DFT results

r²SCAN+rVV10 with HSE06 band edges gives P4/nmm CaHBr(001) on C2/c Bi2Ti4O11(100) a valence band offset ΔEv (positive if lower in the substrate) of -0.628 eV and a conduction band offset ΔEc (positive if lower in the substrate) of 0.970 eV. r²SCAN+rVV10 predicts that R-3m Ca2AsI(10-14) on P63/mmc Na3As(0001), fit 3 has a separation work of 0.523 J m⁻², a closest atomic contact across the interface of 2.80 angstrom and an interface dipole potential step ΔV of 1.19 eV. r²SCAN+rVV10 with HSE06 band edges predicts that Pnnm PtGe2(101) on Fm-3m BaO(100) (remark: this method failed a lab check: a barrier's change between two metals on one substrate) has a Schottky barrier to the conduction band of 0.943 eV and a Schottky barrier to the valence band of 2.28 eV. r²SCAN+rVV10 predicts that Cmcm ZrSi(010) on Fm-3m GeTe(100) (remark: this method failed a lab check: work of separation) has a separation work of 0.900 J m⁻².